Calculated properties

| formula | symmetry | case | functional | remark | result |
|---|---|---|---|---|---|
| Na2SrSnI6 | R3, No. 146 | neutral strontium vacancy (V(Sr)), periodic cell with 40 atoms | BEEF-vdW | - | net spin moment of the cell 2 μB; largest spin moment on one atom 0.122 μB |
| wolframite-type InTaO4 | - | germanium substitutional on tantalum (Ge(Ta)), 1-in-4 replacement | r²SCAN | - | net spin moment of the cell 1 μB; largest spin moment on one atom 0.339 μB |
| CsLaCdTe3 | Cmcm | neutral La-on-Cd antisite, 36-atom cell | AM05 | - | net spin moment of the cell 1 μB; largest spin moment on one atom 0.192 μB |
| MgHgZnS3 | C2, No. 5 | gold substitutional on mercury (Au(Hg)), 1-in-5 replacement | r²SCAN | - | net spin moment of the cell 1 μB; largest spin moment on one atom 0.285 μB |
| RhAlCl6 | - | Pt substituting for Rh in a sheet, 1 in 4 | PBEsol | - | net spin moment of the cell 1 μB; largest spin moment on one atom 0.484 μB |
| Cs2GeP2 | Ibam, No. 72 | antimony substitutional on germanium (Sb(Ge)), 1-in-6 replacement | r²SCAN | - | net spin moment of the cell 1 μB; largest spin moment on one atom 0.118 μB |
| Zr2TiS6 | P-3m1 | neutral Ti vacancy, 36-atom cell | LDA | doubtful: the moment doesn't fit the electron count, so bands are partly filled on this k-mesh | net spin moment of the cell 0.622 μB; largest spin moment on one atom 0.128 μB |
| L12 CrPt3 | Pm-3m | In substituting for Cr, 1 in 8 | BLYP | doubtful | net spin moment of the cell 19.03 μB |